Simulation summary

Q: What does LDA give for ZrV2S2Se4 (space group C2/m, no. 12)?
A: The magnetic moment is 0.17 μ_B/atom.

Task: estimate the PET-OMat-S (machine-learned potential) result for DyNi4Sn (space group Cmmm, no. 65).
Answer: lowest Γ-point phonon frequency excluding acoustic modes (imaginary reported as negative) 72.97 cm-1

Q: What does WC give for LaHf2Zn3In6 (space group C2/m, no. 12) (remark: doubtful: it includes the strain energy of another functional's geometry)?
A: The enthalpy of mixing ΔH_mix from the P4/mmm end members HfZnIn2 and LaZnIn2 is 9.128 meV/atom.

Task: estimate the PET-MAD-S 1.6+D3(BJ) (machine-learned potential) result for YGa2AlN4 (space group I-4, no. 82) (remark: without LO-TO splitting).
Answer: top zone-centre optical mode 682 cm-1